Relaxed structures from a DFT study of Mn on Al's site in YAl3N4 (Cm)

They can include metastable forms and reference structures, such as a clean host or a free molecule. Learned potentials proposed many of the starting structures, and made any amorphous part.

A periodic cell (Al26MnN36Y9, charge +3, atomic moments summing to 1 μB), relaxed in r2SCAN with forces of up to 0.31 eV/Å left:
72
Lattice="0 -9.8123 0 9.1326 0 5.0285 -8.6343 -4.9061 5.0669" pbc="T T T"
N 0.168 -8.22 1.263
N 0.162 -4.908 1.304
N 0.167 -1.597 1.263
N 2.837 -9.815 1.583
Al 1.822 -8.173 2.097
Al 1.832 -4.907 2.087
Al 1.821 -1.643 2.096
Al -1.31 -8.227 2.375
Al -1.327 -4.908 2.373
Al -1.31 -1.589 2.376
Al 4.517 -3.292 2.487
Al 4.492 -9.813 2.581
N -1.31 -6.565 3.334
N -1.311 -3.251 3.334
N -1.192 -9.814 3.395
N 4.656 -8.164 3.473
N 4.64 -4.909 3.496
N 4.655 -1.649 3.475
N 1.204 -4.908 3.928
N -4.687 -13.059 3.995
N -4.566 -9.816 3.984
N 1.217 -8.144 3.961
N -4.685 -6.572 3.995
N 1.214 -1.67 3.96
Al 0.304 -6.519 4.304
Al 0.304 -3.297 4.305
Al 0.375 -9.813 4.449
Al 6.268 -8.135 4.432
Al 6.268 -1.682 4.433
Al 6.284 -4.909 4.453
Al -5.468 -11.342 4.639
Al -5.462 -8.289 4.642
Al -5.434 -4.91 4.761
Y -2.704 -13.069 5.049
Y -2.652 -9.803 5.018
Y -2.703 -6.563 5.049
Y 3.143 -11.483 5.087
Y 3.146 -8.154 5.087
Y 3.111 -4.91 5.104
N -0.38 -6.385 6.333
N -0.378 -3.427 6.328
N -2.679 -11.432 6.386
N 3.37 -9.818 6.384
N -2.68 -8.19 6.391
N 6.092 -8.224 6.429
N 3.555 -6.534 6.389
N 6.125 -4.909 6.446
N 3.555 -3.29 6.388
N 6.091 -1.594 6.43
N 0.057 -9.813 6.532
N -2.689 -4.907 6.465
N -5.84 -11.438 6.573
N -5.839 -8.19 6.576
Al 5.279 -6.552 7.043
Mn -1.008 -4.906 7.008
Al 5.278 -3.269 7.043
Al 5.086 -9.815 7.099
Al -1.005 -11.401 7.153
Al -1.005 -8.226 7.156
Al 1.929 -9.815 7.532
Al -4.116 -11.428 7.55
Al 2.739 -6.558 7.974
Al 2.737 -3.263 7.974
N 2.111 -11.426 8.542
N 2.117 -8.208 8.546
N 2.214 -4.911 8.634
N -1.461 -4.909 8.8
N -1.454 -11.451 8.986
N -1.455 -8.177 8.988
Y 0.489 -4.907 9.952
Y 0.507 -11.455 10.051
Y 0.508 -8.173 10.05

A periodic cell (Al53MnN72Y18, charge +4), relaxed in r2SCAN:
144
Lattice="-6.4205 -3.2708 -10.0826 -5.9223 -11.4476 0.0128 -11.8446 6.5415 0.0256" pbc="T T T"
Y -12.373 -11.414 -10.053
Y -18.266 -9.828 -10.054
Y -18.25 -6.54 -10.056
Y -18.255 0.001 -10.054
Y -24.156 -8.16 -10.039
Y -12.405 -8.171 -10.016
Y -12.351 -4.937 -10.02
N -12.247 -0.036 -8.753
N -12.159 -13.047 -8.719
N -11.987 -9.795 -8.724
N -15.912 -9.618 -8.731
N -15.911 -6.758 -8.738
N -11.962 -6.564 -8.718
N -18.131 -4.883 -8.743
N -12.134 -3.284 -8.699
N -18.052 -1.65 -8.72
N -18.082 1.642 -8.725
N -21.377 -8.18 -8.594
N -18.205 -8.184 -8.623
N -9.363 -8.181 -8.613
N -21.293 -4.93 -8.585
N -9.424 -4.867 -8.6
N -15.408 -3.326 -8.576
N -9.491 -1.575 -8.575
N -15.436 -0.015 -8.602
Al -10.266 -9.806 -8.062
Mn -16.574 -8.184 -8.067
Al -10.24 -6.537 -8.058
Al -10.43 -3.264 -7.96
Al -16.378 -1.647 -7.963
Al -10.599 -0.088 -7.961
Al -16.409 1.61 -7.97
Al -22.315 -6.526 -7.944
Al -16.493 -4.814 -7.943
Al -19.588 -4.911 -7.612
Al -7.685 -4.879 -7.617
Al -13.621 -3.287 -7.595
Al -19.495 -1.641 -7.582
Al -7.695 -1.613 -7.603
Al -13.718 -0.027 -7.63
Al -19.755 -8.187 -7.55
Al -12.79 -9.832 -7.126
Al -12.785 -6.533 -7.132
N -19.439 -6.562 -6.63
N -7.614 -6.536 -6.645
N -13.414 -4.884 -6.567
N -19.455 -3.295 -6.608
N -7.572 -3.249 -6.641
N -13.539 -1.641 -6.627
N -13.559 1.635 -6.637
N -13.408 -11.475 -6.539
N -13.326 -8.179 -6.466
N -16.978 -8.178 -6.339
N -11.099 -9.849 -6.094
N -11.099 -6.506 -6.092
N -16.948 -4.899 -6.101
N -10.969 -3.211 -6.073
N -5.038 -1.681 -6.09
N -16.971 -1.645 -6.098
N -11.055 0.008 -6.124
N -16.965 1.614 -6.105
Al -17.878 -6.452 -5.577
Al -17.852 -3.257 -5.556
Al -5.973 -3.29 -5.607
Al -11.936 -1.631 -5.581
Al -17.849 -0.007 -5.58
Al -11.993 1.548 -5.589
Al -11.862 -4.761 -5.461
Al -11.859 -11.594 -5.427
Al -11.817 -8.182 -5.319
Y -15.041 -8.183 -5.135
Y -9.096 -0.004 -5.06
Y -9.113 -9.84 -5.03
Y -9.107 -6.528 -5.04
Y -14.989 -4.908 -5.026
Y -9.031 -3.244 -5.003
Y -15.044 -1.637 -5.006
Y -15.065 1.629 -4.992
Y -14.971 4.882 -4.962
N -8.989 -11.449 -3.655
N -9.016 -8.183 -3.702
N -14.898 -6.597 -3.727
N -9.001 -4.91 -3.674
N -14.915 -3.281 -3.663
N -8.976 -1.598 -3.661
N -14.939 -0.001 -3.656
N -8.979 1.671 -3.749
N -18.158 -6.554 -3.604
N -6.334 -6.549 -3.573
N -6.327 -3.274 -3.568
N -12.265 -1.618 -3.583
N -12.23 1.646 -3.613
N -14.921 3.248 -3.626
N -12.215 -8.197 -3.454
N -12.266 -4.892 -3.546
N -18.175 -3.269 -3.549
N -6.295 -0.021 -3.503
Al -7.29 -8.177 -2.959
Al -7.261 -4.914 -2.97
Al -13.216 -6.558 -2.917
Al -19.12 -4.888 -2.898
Al -13.217 -3.251 -2.919
Al -7.274 -1.641 -2.914
Al -13.227 -0.001 -2.942
Al -7.303 1.617 -2.927
Al -13.2 3.26 -2.925
Al -16.373 -6.562 -2.586
Al -10.528 -4.899 -2.626
Al -16.403 -3.28 -2.561
Al -10.512 -1.597 -2.623
Al -10.445 1.646 -2.598
Al -10.462 -8.208 -2.543
Al -4.561 -3.274 -2.544
Al -16.41 -0.008 -2.531
Al -4.526 -0.009 -2.528
N -10.425 -3.254 -1.663
N -10.418 -6.53 -1.639
N -16.265 -4.932 -1.602
N -16.297 -1.66 -1.552
N -10.366 0.009 -1.608
N -10.352 3.266 -1.605
N -10.336 -9.813 -1.546
N -4.481 -4.913 -1.549
N -4.433 -1.637 -1.548
N -7.891 -8.131 -1.077
N -13.765 -6.554 -1.064
N -7.885 -4.902 -1.106
N -13.752 -3.274 -1.056
N -13.797 0.001 -1.088
N -1.906 0.023 -1.075
N -7.884 1.601 -1.084
N -13.76 3.272 -1.068
N -7.872 -1.679 -1.044
Al -8.789 -6.505 -0.755
Al -8.792 -3.295 -0.771
Al -14.662 -4.914 -0.572
Al -2.818 -4.9 -0.596
Al -14.663 -1.644 -0.561
Al -2.789 -1.621 -0.567
Al -8.765 -0.029 -0.564
Al -8.747 3.251 -0.565
Al -8.732 -9.798 -0.537
Y -11.878 0.027 -0.013
Y -5.956 1.584 -0.005

A periodic cell (Al53MnN72Y18, charge +2, atomic moments summing to 1.9 μB), relaxed in r2SCAN:
144
Lattice="-6.4205 -3.2708 -10.0826 -5.9223 -11.4476 0.0128 -11.8446 6.5415 0.0256" pbc="T T T"
Y -12.329 -4.905 -10.067
Y -18.253 -9.788 -10.035
Y -18.255 -6.562 -10.037
N -12.179 -13.082 -8.728
N -12.192 -9.803 -8.726
N -12.192 -6.546 -8.722
N -18.114 -4.927 -8.722
N -12.188 -3.263 -8.723
N -18.109 -1.641 -8.715
N -12.191 0.025 -8.733
N -18.099 1.644 -8.716
N -21.313 -8.174 -8.587
N -17.968 -8.174 -8.569
N -9.521 -8.173 -8.618
N -21.362 -4.9 -8.589
N -9.52 -4.901 -8.621
N -15.445 -3.29 -8.595
N -9.522 -1.613 -8.612
N -15.437 -0.004 -8.601
N -15.481 -9.747 -8.53
N -15.481 -6.602 -8.531
Al -10.479 -9.803 -7.987
Al -22.324 -6.529 -7.961
Al -10.475 -6.539 -7.988
Al -10.481 -3.273 -7.984
Al -16.411 -1.634 -7.969
Al -10.514 -0.037 -7.952
Al -16.402 1.629 -7.973
Mn -16.343 -8.174 -7.937
Al -16.439 -4.865 -7.939
Al -19.609 -4.894 -7.613
Al -7.745 -4.902 -7.636
Al -13.67 -3.27 -7.614
Al -19.595 -1.631 -7.61
Al -7.74 -1.634 -7.63
Al -13.686 -0.009 -7.624
Al -13.596 -9.802 -7.548
Al -19.627 -8.175 -7.541
Al -13.598 -6.547 -7.548
N -7.627 -6.538 -6.653
N -7.625 -3.267 -6.651
N -13.546 -11.449 -6.624
N -13.54 -8.175 -6.589
N -19.455 -6.54 -6.623
N -13.55 -4.902 -6.621
N -19.471 -3.272 -6.623
N -13.549 -1.632 -6.632
N -13.532 1.637 -6.635
N -16.944 -8.174 -6.17
N -11.059 -9.81 -6.117
N -11.057 -6.54 -6.116
N -16.972 -4.888 -6.093
N -11.046 -3.271 -6.114
N -16.972 -1.632 -6.105
N -5.121 -1.633 -6.133
N -11.049 -0.014 -6.107
N -16.966 1.638 -6.11
Al -11.929 -11.453 -5.592
Al -11.918 -8.175 -5.567
Al -17.871 -6.482 -5.576
Al -11.931 -4.899 -5.595
Al -6.011 -3.27 -5.625
Al -17.867 -3.25 -5.58
Al -11.942 -1.652 -5.591
Al -17.859 0.004 -5.599
Al -11.948 1.581 -5.588
Y -9.125 -9.805 -5.032
Y -15.027 -8.176 -4.982
Y -20.969 -6.537 -5
Y -9.119 -6.538 -5.038
Y -15.036 -4.896 -4.996
Y -9.113 -3.275 -5.031
Y -15.046 -1.633 -5.013
Y -9.112 -0.014 -5.015
Y -15.049 1.636 -5.014
N -8.981 -11.443 -3.687
N -8.989 -8.169 -3.677
N -14.895 -6.538 -3.655
N -8.993 -4.909 -3.672
N -14.9 -3.262 -3.655
N -8.983 -1.648 -3.665
N -14.902 0.005 -3.67
N -8.976 1.628 -3.678
N -14.901 3.274 -3.675
N -12.24 -8.179 -3.554
N -18.143 -6.542 -3.571
N -6.313 -6.54 -3.579
N -12.242 -4.903 -3.562
N -6.313 -3.272 -3.581
N -12.236 -1.633 -3.561
N -6.313 -0.006 -3.572
N -12.22 1.645 -3.585
N -18.158 -3.264 -3.545
Al -7.275 -8.17 -2.954
Al -7.265 -4.907 -2.972
Al -13.189 -6.539 -2.92
Al -19.124 -4.893 -2.922
Al -13.196 -3.263 -2.924
Al -7.268 -1.642 -2.948
Al -13.2 -0.001 -2.933
Al -7.271 1.624 -2.936
Al -13.198 3.274 -2.936
Al -10.48 -8.188 -2.581
Al -16.383 -6.539 -2.554
Al -10.498 -4.906 -2.598
Al -16.39 -3.262 -2.558
Al -4.542 -3.27 -2.592
Al -10.482 -1.628 -2.582
Al -16.386 0.003 -2.561
Al -4.542 -0.003 -2.588
Al -10.457 1.635 -2.568
N -10.35 -9.813 -1.59
N -10.382 -6.541 -1.586
N -16.263 -4.903 -1.573
N -4.422 -4.902 -1.605
N -10.38 -3.272 -1.584
N -16.264 -1.631 -1.571
N -4.424 -1.637 -1.606
N -10.348 -0.001 -1.589
N -10.338 3.273 -1.589
N -7.856 -8.161 -1.072
N -7.849 -4.905 -1.094
N -7.849 -1.65 -1.064
N -13.763 0.006 -1.069
N -1.926 0.009 -1.096
N -7.844 1.627 -1.071
N -13.758 3.275 -1.072
N -13.741 -6.539 -1.046
N -13.742 -3.271 -1.047
Al -8.734 -6.528 -0.667
Al -8.732 -3.281 -0.663
Al -8.739 -9.808 -0.566
Al -14.653 -4.904 -0.56
Al -14.649 -1.629 -0.551
Al -2.808 -1.634 -0.583
Al -8.737 -0.004 -0.559
Al -14.652 1.642 -0.556
Al -8.726 3.268 -0.559
Y -5.926 -11.446 0.005
Y -5.917 -8.174 0.011
Y -5.916 -4.902 0.003
Y -11.844 0 0.019
Y -5.918 1.641 0.01
Y -11.838 3.274 0.026

A periodic cell (Al53MnN72Y18, atomic moments summing to 3.7 μB), relaxed in r2SCAN with forces of up to 0.10 eV/Å left:
144
Lattice="-6.4205 -3.2708 -10.0826 -5.9223 -11.4476 0.0128 -11.8446 6.5415 0.0256" pbc="T T T"
Y -18.259 -3.268 -10.05
Y -12.341 -1.636 -10.068
Y -18.257 0.004 -10.054
Y -18.221 -9.793 -10.015
Y -18.219 -6.557 -10.014
N -12.194 -13.085 -8.72
N -15.401 -9.936 -8.681
N -12.193 -9.812 -8.725
N -12.193 -6.544 -8.722
N -15.397 -6.416 -8.678
N -18.119 -4.904 -8.7
N -12.201 -3.276 -8.722
N -18.119 -1.629 -8.705
N -12.201 0 -8.717
N -18.113 1.64 -8.706
N -21.352 -8.173 -8.572
N -18.082 -8.175 -8.596
N -9.526 -8.179 -8.611
N -21.37 -4.904 -8.578
N -9.526 -4.916 -8.612
N -15.45 -3.241 -8.604
N -9.531 -1.666 -8.62
N -15.449 0.006 -8.597
Al -10.493 -9.809 -7.99
Al -22.333 -6.536 -7.955
Al -10.492 -6.547 -7.989
Al -16.396 -4.882 -7.981
Al -10.493 -3.285 -7.988
Al -16.412 -1.625 -7.969
Al -10.478 -0.025 -7.999
Al -16.407 1.636 -7.966
Mn -16.363 -8.176 -7.877
Al -13.698 -9.84 -7.647
Al -13.696 -6.512 -7.642
Al -19.609 -4.899 -7.594
Al -7.758 -4.909 -7.628
Al -13.686 -3.263 -7.615
Al -19.605 -1.632 -7.601
Al -7.764 -1.646 -7.633
Al -13.688 0 -7.608
Al -19.618 -8.174 -7.539
N -13.629 -8.178 -6.662
N -13.568 -11.458 -6.634
N -19.496 -6.524 -6.591
N -7.641 -6.541 -6.637
N -13.566 -4.896 -6.622
N -19.482 -3.265 -6.612
N -7.639 -3.276 -6.642
N -13.558 -1.633 -6.624
N -13.576 1.624 -6.603
N -11.08 -9.808 -6.126
N -11.08 -6.55 -6.124
N -16.975 -4.901 -6.1
N -11.059 -3.278 -6.118
N -16.976 -1.631 -6.099
N -5.142 -1.635 -6.131
N -11.062 -0.001 -6.118
N -16.984 1.635 -6.104
N -17.053 -8.175 -6.007
Al -11.957 -11.448 -5.612
Al -11.978 -8.179 -5.624
Al -17.891 -6.512 -5.556
Al -6.027 -6.542 -5.612
Al -11.952 -4.907 -5.602
Al -17.867 -3.266 -5.588
Al -6.027 -3.272 -5.619
Al -11.944 -1.641 -5.602
Al -11.97 1.611 -5.569
Y -9.148 -9.814 -5.04
Y -15.068 -8.169 -4.986
Y -9.149 -6.541 -5.036
Y -15.052 -4.904 -5.001
Y -9.133 -3.273 -5.031
Y -15.048 -1.643 -5.006
Y -3.228 -1.635 -5.023
Y -9.136 0.005 -5.033
Y -15.074 1.628 -4.993
N -8.988 -11.437 -3.679
N -8.989 -8.179 -3.694
N -8.985 -4.911 -3.685
N -8.987 -1.633 -3.69
N -14.905 -0.013 -3.655
N -8.988 1.636 -3.677
N -14.905 3.269 -3.657
N -12.248 -8.177 -3.572
N -14.899 -6.536 -3.644
N -6.311 -6.547 -3.572
N -12.232 -4.907 -3.556
N -14.895 -3.274 -3.647
N -6.315 -3.27 -3.579
N -12.235 -1.637 -3.557
N -6.315 0.004 -3.585
N -18.162 -6.53 -3.522
N -18.151 -3.274 -3.548
N -12.241 1.625 -3.535
Al -7.279 -8.185 -2.958
Al -7.276 -1.628 -2.957
Al -13.187 -6.538 -2.915
Al -19.128 -4.899 -2.913
Al -7.279 -4.91 -2.946
Al -13.186 -3.273 -2.913
Al -13.201 -0.008 -2.916
Al -7.279 1.636 -2.945
Al -13.2 3.27 -2.92
Al -10.473 -8.179 -2.582
Al -10.463 -4.905 -2.57
Al -16.387 -3.271 -2.55
Al -4.55 -3.273 -2.58
Al -10.466 -1.631 -2.574
Al -4.552 0.003 -2.586
Al -10.467 1.636 -2.561
Al -16.39 -6.532 -2.544
Al -16.39 -0.01 -2.549
N -10.355 -9.811 -1.59
N -10.354 -6.549 -1.59
N -16.251 -4.902 -1.557
N -4.425 -4.91 -1.597
N -10.349 -3.265 -1.586
N -16.258 -1.643 -1.56
N -4.429 -1.634 -1.601
N -10.345 0.001 -1.583
N -10.335 3.277 -1.581
N -7.837 -8.201 -1.107
N -7.85 -4.908 -1.085
N -7.836 -1.614 -1.107
N -13.765 -0.003 -1.051
N -1.927 -0.007 -1.088
N -7.842 1.644 -1.078
N -13.767 3.268 -1.054
N -13.73 -6.535 -1.035
N -13.728 -3.273 -1.032
Al -8.737 -9.82 -0.568
Al -8.723 -6.569 -0.575
Al -2.812 -4.909 -0.568
Al -8.72 -3.247 -0.571
Al -2.816 -1.64 -0.572
Al -8.728 0.007 -0.564
Al -8.72 3.279 -0.551
Al -14.638 -4.904 -0.536
Al -14.644 -1.641 -0.532
Y -5.922 -11.446 0.012
Y -5.926 -8.181 0.01
Y -5.928 -4.907 0.013
Y -5.929 -1.637 0.009

A periodic cell (Al53MnN72Y18, charge -1, atomic moments summing to 4.6 μB), relaxed in r2SCAN:
144
Lattice="-6.4205 -3.2708 -10.0826 -5.9223 -11.4476 0.0128 -11.8446 6.5415 0.0256" pbc="T T T"
Y -18.232 -9.812 -10.054
Y -12.345 -8.179 -10.061
Y -18.254 -3.271 -10.056
Y -24.168 -8.177 -10.042
Y -18.229 -6.541 -10.05
N -12.204 -13.08 -8.723
N -15.349 -9.982 -8.696
N -12.17 -9.819 -8.727
N -18.246 -8.177 -8.74
N -12.17 -6.54 -8.727
N -15.345 -6.372 -8.697
N -18.111 -4.897 -8.699
N -12.199 -3.276 -8.726
N -18.115 -1.632 -8.711
N -12.197 -0.008 -8.715
N -18.125 1.63 -8.71
N -21.411 -8.176 -8.575
N -9.514 -8.181 -8.608
N -21.365 -4.912 -8.582
N -9.521 -4.914 -8.608
N -15.443 -3.231 -8.609
N -9.529 -1.673 -8.616
N -15.451 0.01 -8.603
Al -10.479 -9.817 -7.986
Mn -16.371 -8.176 -7.954
Al -22.344 -6.539 -7.954
Al -10.48 -6.545 -7.985
Al -16.385 -4.887 -7.992
Al -10.493 -3.284 -7.988
Al -16.407 -1.622 -7.976
Al -10.473 -0.018 -8.006
Al -16.42 1.636 -7.968
Al -13.685 -9.837 -7.651
Al -19.644 -8.176 -7.585
Al -13.683 -6.519 -7.649
Al -19.595 -4.911 -7.596
Al -7.759 -4.91 -7.628
Al -13.681 -3.267 -7.617
Al -19.596 -1.637 -7.601
Al -7.765 -1.641 -7.631
Al -13.68 0.006 -7.61
N -13.556 -8.179 -6.669
N -13.552 -11.457 -6.628
N -19.505 -6.528 -6.594
N -7.634 -6.545 -6.641
N -13.551 -4.899 -6.625
N -19.472 -3.268 -6.616
N -7.634 -3.276 -6.643
N -13.558 -1.636 -6.628
N -13.589 1.624 -6.607
N -11.052 -9.814 -6.12
N -11.054 -6.542 -6.119
N -16.974 -4.909 -6.105
N -11.057 -3.272 -6.119
N -16.973 -1.633 -6.104
N -5.14 -1.636 -6.127
N -11.065 0.002 -6.12
N -16.988 1.633 -6.101
N -17.071 -8.178 -5.936
Al -11.947 -11.445 -5.606
Al -11.953 -8.178 -5.623
Al -17.889 -6.539 -5.557
Al -6.022 -6.545 -5.614
Al -11.943 -4.907 -5.601
Al -17.857 -3.276 -5.594
Al -6.025 -3.271 -5.616
Al -11.943 -1.633 -5.606
Al -11.973 1.634 -5.57
Y -15.076 -8.172 -5.054
Y -9.127 -9.823 -5.036
Y -9.132 -6.545 -5.032
Y -15.049 -4.911 -5.016
Y -9.132 -3.266 -5.035
Y -15.047 -1.642 -5.013
Y -3.224 -1.637 -5.023
Y -9.138 0.017 -5.044
Y -15.072 1.628 -4.995
N -8.986 -11.444 -3.669
N -8.979 -8.187 -3.698
N -14.904 -6.551 -3.674
N -8.973 -4.905 -3.695
N -14.899 -3.277 -3.664
N -8.984 -1.622 -3.704
N -14.911 -0.014 -3.656
N -8.989 1.65 -3.692
N -14.909 3.267 -3.654
N -12.23 -8.177 -3.57
N -6.31 -6.547 -3.576
N -12.232 -4.909 -3.561
N -18.15 -3.279 -3.552
N -6.31 -3.267 -3.577
N -12.238 -1.637 -3.56
N -6.31 0.011 -3.583
N -18.175 -6.526 -3.505
N -12.259 1.616 -3.52
Al -7.272 -8.192 -2.96
Al -7.276 -1.619 -2.966
Al -7.283 1.648 -2.956
Al -13.198 -6.548 -2.935
Al -19.126 -4.907 -2.903
Al -7.275 -4.906 -2.945
Al -13.193 -3.274 -2.924
Al -13.206 -0.009 -2.915
Al -13.204 3.269 -2.918
Al -10.462 -8.178 -2.584
Al -16.387 -6.542 -2.562
Al -10.453 -4.906 -2.578
Al -16.381 -3.28 -2.555
Al -4.548 -3.271 -2.575
Al -10.461 -1.632 -2.583
Al -16.393 -0.011 -2.55
Al -4.551 0.004 -2.582
Al -10.472 1.64 -2.58
N -10.345 -9.81 -1.587
N -10.326 -6.544 -1.611
N -16.246 -4.91 -1.568
N -4.426 -4.912 -1.594
N -10.327 -3.268 -1.611
N -16.265 -1.646 -1.565
N -4.426 -1.632 -1.593
N -10.342 0.003 -1.594
N -10.343 3.272 -1.587
N -7.831 -8.206 -1.117
N -13.752 -6.546 -1.063
N -7.836 -4.906 -1.087
N -13.751 -3.266 -1.055
N -7.832 -1.605 -1.122
N -1.918 -0.006 -1.075
N -7.842 1.646 -1.086
N -13.771 -0.007 -1.047
N -13.776 3.267 -1.05
Al -8.729 -9.819 -0.562
Al -8.715 -6.571 -0.572
Al -2.812 -4.912 -0.565
Al -8.714 -3.241 -0.573
Al -2.812 -1.636 -0.564
Al -8.726 0.011 -0.575
Al -8.726 3.278 -0.565
Al -14.628 -4.907 -0.531
Al -14.651 -1.644 -0.535
Y -5.933 -8.178 0.011
Y -5.938 -1.639 0.01
Y -5.921 1.635 0.012
Y -11.84 3.269 0.021

A periodic cell (Al53MnN72Y18, charge +1, atomic moments summing to 2.9 μB), relaxed in r2SCAN with forces of up to 0.11 eV/Å left:
144
Lattice="-6.4205 -3.2708 -10.0826 -5.9223 -11.4476 0.0128 -11.8446 6.5415 0.0256" pbc="T T T"
Y -18.258 -3.282 -10.054
Y -18.258 -0.002 -10.053
Y -18.235 -9.776 -10.022
Y -18.235 -6.574 -10.022
N -12.187 -13.083 -8.726
N -12.187 -9.805 -8.729
N -12.187 -6.543 -8.727
N -18.115 -4.933 -8.71
N -12.194 -3.261 -8.726
N -18.112 -1.644 -8.71
N -12.196 0.029 -8.725
N -18.106 1.64 -8.712
N -15.422 -9.804 -8.644
N -21.333 -8.175 -8.575
N -9.52 -8.175 -8.612
N -15.421 -6.547 -8.641
N -21.365 -4.903 -8.583
N -9.524 -4.902 -8.615
N -15.448 -3.283 -8.599
N -9.528 -1.621 -8.615
N -15.443 -0.004 -8.599
N -18.029 -8.175 -8.541
Al -10.484 -9.804 -7.988
Al -22.331 -6.532 -7.956
Al -10.482 -6.541 -7.989
Al -16.417 -4.895 -7.957
Al -10.488 -3.27 -7.986
Al -16.411 -1.638 -7.968
Al -10.497 -0.009 -7.974
Al -16.407 1.63 -7.967
Mn -16.353 -8.174 -7.91
Al -13.647 -9.809 -7.607
Al -13.645 -6.54 -7.604
Al -19.61 -4.901 -7.601
Al -7.752 -4.904 -7.632
Al -13.676 -3.271 -7.617
Al -19.598 -1.635 -7.605
Al -7.752 -1.633 -7.633
Al -13.689 -0.004 -7.614
Al -19.633 -8.175 -7.519
N -13.561 -11.443 -6.637
N -13.591 -8.175 -6.624
N -19.489 -6.528 -6.595
N -7.633 -6.541 -6.647
N -13.561 -4.906 -6.631
N -19.473 -3.272 -6.618
N -7.636 -3.267 -6.649
N -13.553 -1.635 -6.632
N -13.568 1.624 -6.609
N -11.07 -9.804 -6.12
N -17.029 -8.174 -6.072
N -11.07 -6.545 -6.12
N -16.974 -4.909 -6.096
N -11.056 -3.271 -6.117
N -16.972 -1.636 -6.101
N -5.14 -1.63 -6.132
N -11.057 0.004 -6.114
N -16.981 1.637 -6.106
Al -11.947 -11.444 -5.603
Al -11.953 -8.174 -5.592
Al -17.89 -6.509 -5.554
Al -6.021 -6.543 -5.618
Al -11.943 -4.904 -5.601
Al -17.863 -3.264 -5.583
Al -6.024 -3.269 -5.622
Al -11.943 -1.641 -5.598
Al -11.968 1.607 -5.567
Y -9.135 -9.806 -5.036
Y -15.063 -8.172 -4.985
Y -9.134 -6.541 -5.038
Y -15.042 -4.902 -5
Y -9.127 -3.273 -5.031
Y -15.045 -1.639 -5.009
Y -3.229 -1.629 -5.023
Y -9.124 -0.004 -5.024
Y -15.071 1.631 -4.995
N -8.987 -11.435 -3.679
N -8.989 -8.173 -3.684
N -8.992 -4.91 -3.681
N -14.897 -3.269 -3.652
N -8.988 -1.64 -3.678
N -14.903 -0.007 -3.66
N -8.985 1.633 -3.676
N -14.904 3.273 -3.663
N -12.244 -8.176 -3.56
N -14.899 -6.537 -3.648
N -6.311 -6.543 -3.576
N -12.238 -4.905 -3.56
N -6.314 -3.271 -3.58
N -12.235 -1.635 -3.559
N -6.318 0.001 -3.577
N -12.235 1.634 -3.55
N -18.157 -6.533 -3.535
N -18.154 -3.27 -3.544
Al -7.278 -8.176 -2.953
Al -7.274 -4.908 -2.961
Al -7.275 -1.636 -2.95
Al -13.19 -6.54 -2.917
Al -19.129 -4.895 -2.913
Al -13.19 -3.269 -2.918
Al -13.2 -0.004 -2.921
Al -7.277 1.633 -2.94
Al -13.202 3.273 -2.923
Al -10.476 -8.18 -2.579
Al -10.48 -4.907 -2.584
Al -16.387 -3.268 -2.554
Al -4.547 -3.271 -2.585
Al -10.474 -1.633 -2.575
Al -16.388 -0.005 -2.554
Al -4.549 0.004 -2.586
Al -10.464 1.634 -2.562
Al -16.388 -6.536 -2.546
N -10.353 -9.809 -1.589
N -10.366 -6.543 -1.581
N -16.256 -4.903 -1.562
N -4.419 -4.907 -1.602
N -10.363 -3.272 -1.579
N -16.258 -1.639 -1.565
N -4.425 -1.634 -1.605
N -10.346 -0.002 -1.585
N -10.337 3.274 -1.582
N -7.845 -8.175 -1.086
N -7.842 -4.906 -1.098
N -7.842 -1.636 -1.082
N -13.762 0 -1.055
N -1.929 0.006 -1.087
N -7.843 1.633 -1.072
N -13.764 3.274 -1.058
N -13.734 -6.537 -1.037
N -13.733 -3.274 -1.037
Al -8.737 -9.807 -0.567
Al -8.723 -6.537 -0.606
Al -2.807 -4.905 -0.572
Al -8.721 -3.274 -0.604
Al -2.811 -1.634 -0.575
Al -8.731 -0.002 -0.564
Al -8.723 3.273 -0.554
Al -14.647 -4.904 -0.544
Al -14.644 -1.636 -0.539
Y -5.919 -8.176 0.01
Y -5.92 -4.902 0.002
Y -5.916 -1.631 0.012
Y -0.003 0.001 -0.003
Y -5.919 1.649 0.013
